Calculations on AuTi4N2S (P-6m2) with DFT (r2SCAN) yield a field gradient Vzz (Au) of -36.6 ×10²¹ V/m², a field gradient's asymmetry (Au) of 0.00, a quadrupole coupling size (Au) of 484 MHz and a highest NQR line (Au) of 242 MHz.

Calculations on rhombohedral CaHgO$_2$ (R$\bar{3}$m) with DFT (r2SCAN) yield a field gradient Vzz (Hg) of -78.5 ×10²¹ V/m² and a field gradient's asymmetry (Hg) of 0.00.

With DFT (r2SCAN), we obtain for monoclinic Pd$_6$AuBi$_2$ (C2/m) a field gradient Vzz (Au) of -9.21 ×10²¹ V/m², a field gradient's asymmetry (Au) of 0.72, a quadrupole coupling size (Au) of 122 MHz and a highest NQR line (Au) of 65.9 MHz.

With DFT (r2SCAN), we obtain for PtCuSb4 (P21/c) a field gradient Vzz (Pt) of -4.61 ×10²¹ V/m² and a field gradient's asymmetry (Pt) of 0.75.

Calculations on monoclinic Sr$_3$Ca$_2$Ga$_2$ (C2/m) with DFT (r2SCAN) yield a field gradient Vzz (Ca) of 1.55 ×10²¹ V/m², a field gradient's asymmetry (Ca) of 0.10, a quadrupole coupling size (Ca) of 1.53 MHz, a highest NQR line (Ca) of 0.327 MHz, a field gradient Vzz (Ga) of 6.94 ×10²¹ V/m² and a field gradient's asymmetry (Ga) of 0.73.

With DFT (r2SCAN), we obtain for DyPtGe2 (Immm) a field gradient Vzz (Pt) of 6.43 ×10²¹ V/m² and a field gradient's asymmetry (Pt) of 0.88.

With r²SCAN+rVV10, we obtain for Hg2SO4 (P2/c) a field gradient Vzz (Hg) of -46.3 ×10²¹ V/m², a field gradient's asymmetry (Hg) of 0.08, a quadrupole coupling size (Hg) of 433 MHz and a highest NQR line (Hg) of 217 MHz.

With DFT (r2SCAN), we obtain for monoclinic Sr$_4$AuIn (C2/c) a field gradient Vzz (Au) of 14.6 ×10²¹ V/m², a field gradient's asymmetry (Au) of 0.27, a quadrupole coupling size (Au) of 194 MHz and a highest NQR line (Au) of 98.0 MHz.

With DFT (r2SCAN), we obtain for orthorhombic La$_3$NiPt$_2$ZnSn$_2$ (Amm2) a field gradient Vzz (Pt) of 38.5 ×10²¹ V/m² and a field gradient's asymmetry (Pt) of 0.18.

With DFT (r2SCAN), we obtain for Sc4Pd5Pt4 (I4/m) a field gradient Vzz (Pt) of 10.1 ×10²¹ V/m² and a field gradient's asymmetry (Pt) of 0.52.

Calculations on trigonal AgMgIrCl$_6$ (P$\bar{3}$1c) with DFT (r2SCAN) yield a field gradient Vzz (Ir) of -0.33 ×10²¹ V/m², a field gradient's asymmetry (Ir) of 0.00, a quadrupole coupling size (Ir) of 6.51 MHz and a highest NQR line (Ir) of 3.25 MHz.

With r²SCAN+rVV10, we obtain for Cs4HgCl6 (P4/mnc) a field gradient Vzz (Hg) of -42.2 ×10²¹ V/m² and a field gradient's asymmetry (Hg) of 0.00.

Calculations on Nb5Au2 (I4/mmm) with DFT (r2SCAN) yield a field gradient Vzz (Au) of -10.7 ×10²¹ V/m², a field gradient's asymmetry (Au) of 0.00, a quadrupole coupling size (Au) of 142 MHz and a highest NQR line (Au) of 71.0 MHz.

With DFT (r2SCAN), we obtain for orthorhombic IrPdSi$_2$ (Pmc2$_1$) a field gradient Vzz (Ir) of 13.7 ×10²¹ V/m², a field gradient's asymmetry (Ir) of 0.14, a quadrupole coupling size (Ir) of 271 MHz and a highest NQR line (Ir) of 136 MHz.

With DFT (r2SCAN), we obtain for hexagonal NdAuSb (P6$_3$/mmc) a field gradient Vzz (Au) of -5.24 ×10²¹ V/m², a field gradient's asymmetry (Au) of 0.00, a quadrupole coupling size (Au) of 69.3 MHz and a highest NQR line (Au) of 34.6 MHz.

Calculations on tetragonal Pd$_{12}$AuIn$_3$ (P4/mmm) with DFT (r2SCAN) yield a field gradient Vzz (Au) of 1.06 ×10²¹ V/m², a field gradient's asymmetry (Au) of 0.00, a quadrupole coupling size (Au) of 14.0 MHz and a highest NQR line (Au) of 6.98 MHz.

With r²SCAN+rVV10, we obtain for monoclinic Cs$_2$MgHg$_2$Te$_4$ (C2/m) a field gradient Vzz (Hg) of -12.2 ×10²¹ V/m², a field gradient's asymmetry (Hg) of 0.19, a quadrupole coupling size (Hg) of 114 MHz and a highest NQR line (Hg) of 57.2 MHz.

With DFT (r2SCAN), we obtain for tetragonal Ba$_2$AuIn$_3$Ga$_4$ (P$\bar{4}$m2) a field gradient Vzz (Au) of -6.85 ×10²¹ V/m² and a field gradient's asymmetry (Au) of 0.00.

Calculations on monoclinic NaHg$_2$AlF$_8$ (C2/m) with DFT (r2SCAN) yield a field gradient Vzz (Hg) of -15.7 ×10²¹ V/m² and a field gradient's asymmetry (Hg) of 0.14.

With r²SCAN+rVV10, we obtain for rhombohedral PtIrTe$_3$ (R$\bar{3}$m) a field gradient Vzz (Pt) of 3.88 ×10²¹ V/m², a field gradient's asymmetry (Pt) of 0.00, a field gradient Vzz (Ir) of 7.22 ×10²¹ V/m², a field gradient's asymmetry (Ir) of 0.00, a quadrupole coupling size (Ir) of 142 MHz and a highest NQR line (Ir) of 71.2 MHz.

Calculations on triclinic OsTe$_2$Cl$_{12}$ (P$\bar{1}$) with r²SCAN+rVV10 yield a field gradient Vzz (Os) of 31.5 ×10²¹ V/m², a field gradient's asymmetry (Os) of 0.68, a quadrupole coupling size (Os) of 655 MHz and a highest NQR line (Os) of 351 MHz.

Calculations on orthorhombic Pt$_8$Au (Immm) with DFT (r2SCAN) yield a field gradient Vzz (Au) of 1.55 ×10²¹ V/m², a field gradient's asymmetry (Au) of 0.39, a quadrupole coupling size (Au) of 20.5 MHz and a highest NQR line (Au) of 10.5 MHz.

With DFT (r2SCAN), we obtain for Ca2AuIn8 (P4/mmm) a field gradient Vzz (Au) of 1.52 ×10²¹ V/m², a field gradient's asymmetry (Au) of 0.00, a quadrupole coupling size (Au) of 20.1 MHz and a highest NQR line (Au) of 10.0 MHz.

With DFT (r2SCAN), we obtain for hexagonal Hf$_4$AuAlC$_2$ (P$\bar{6}$m2) a field gradient Vzz (Au) of -41.2 ×10²¹ V/m², a field gradient's asymmetry (Au) of 0.00, a quadrupole coupling size (Au) of 545 MHz and a highest NQR line (Au) of 273 MHz.